{"compound": "Ba2SnPbO6", "space_group": "I4/m, No. 87", "method": "PBEsol", "average volume per atom [Å3/atom]": 14.8}
{"compound": "Hf3SSe5", "space_group": "Cm, No. 8", "method": "r2SCAN+D3(BJ)", "unit-cell edge length a [Å]": 13.93, "lattice constant b [Å]": 3.733, "c-axis length [Å]": 8.933, "crystallographic density Dx [g cm⁻³]": 7.161, "mean nearest-neighbour distance [Å]": 2.620, "β (conventional cell) [deg]": 106.1}
{"compound": "ReAg2Cl6", "space_group": "R-3, No. 148", "system": "2D slab, 1 layer", "method": "rev-vdW-DF2", "calculated energy band gap [eV]": 0.66}
{"compound": "BaSc2B2O7", "space_group": "R32, No. 155", "method": "optB88-vdW", "hole effective mass (harmonic mean over directions) [m_e]": 2.622}
{"compound": "ordered Hf0.75Zr0.25S2", "space_group": "P-3m1, No. 164", "system": "V(S)^{0} center (site 2 of 4), 36-atom cell", "method": "PBE+D3(BJ)", "average nearest-neighbor outward relaxation at the defect site [Å]": 0.322, "largest host-atom relaxation distance [Å]": 0.339}
{"compound": "SnGe2Te2Se", "space_group": "P1, No. 1", "method": "LDA", "average volume per atom [Å3/atom]": 26.3}
{"compound": "RuCuAl4", "space_group": "P4/mmm, No. 123", "system": "V(Ru)^{0} center, 24-atom cell", "method": "vdW-DF", "electronic density of states near the Fermi level (within about 0.4 eV) [states/eV per atom]": 0.409}
{"compound": "bismuth oxytelluride", "space_group": "I4/mmm, No. 139", "method": "MACE-MPA-0 (machine-learned potential)", "formation energy per atom [eV/atom]": -1.04}